When Sc3InN4 (space group No. 65) (+1.2% (001) biaxial strain) is calculated with DFT-PBEsol, the calculated minimum direct band gap is 0.668 eV.
When cubic perovskite RbCaBr3 is calculated with DFT-PBEsol (remark: without LO-TO splitting), the highest-frequency Γ mode without LO–TO splitting is 215 cm-1.
We ran MACE-MPA-0 (machine-learned potential) on LiCaMg2 (space group No. 123) and found that its lowest zone-center optical phonon frequency (negative if imaginary) is 137.5 cm-1.
We ran DFT-PBE on ferroelectric LiTaO3 (uniaxial strain ∥ [11-20]: +1.5%) and found that its calculated band gap is 3.75 eV. When unstrained LiTaO3 (R3c) is measured, the band gap is 4.7 eV.
We ran r2SCAN+rVV10 on InGaSSe (space group P-6m2) and found that its V/N is 25.4 Å³/atom.
When NbMoN2 (space group No. 164) is calculated with DFT (LDA) (remark: doubtful: it includes the strain energy of another functional's geometry), the E_form is -1.12 eV atom⁻¹.
When a 2D form of WS2 (+1.5% in-plane uniaxial strain perpendicular to the shortest lattice vector) is calculated with DFT-r2SCAN, the strain energy is 3.124 meV atom⁻¹ and the uniaxial membrane stress (negative in compression) is 2.209 N/m.
When Y3InN4 (space group R-3m) (-1.6% uniaxial strain along [0001]) is calculated with DFT (LDA), the V/N is 13.5 Å³/atom.